Computed values

PbBi2Nb2O9 [Cmc21]
functional: r2SCAN + SOC
spin-splitting energy ΔE (VB): 0.00 meV
spin splitting Δ_CB: 62 meV
linear spin-splitting coefficient of the conduction band: 0.46 eV Å

La3InO6 [Cmc21]
functional: r2SCAN + SOC
spin-splitting energy ΔE (VB): 55 meV
spin splitting Δ_CB: 0.00 meV

RbTlUO4 [I4mm]
functional: r2SCAN + SOC
spin-splitting energy ΔE (VB): 18 meV
linear-in-k valence-band spin-splitting parameter: 0.21 eV Å
spin splitting Δ_CB: 35 meV
linear spin-splitting coefficient of the conduction band: 0.20 eV Å

stannite Ag2CdGeSe4 [I-42m]
functional: r2SCAN + SOC
spin-splitting energy ΔE (VB): 0.00 meV
linear-in-k valence-band spin-splitting parameter: 0.14 eV Å
spin splitting Δ_CB: 1 meV
linear spin-splitting coefficient of the conduction band: 0.27 eV Å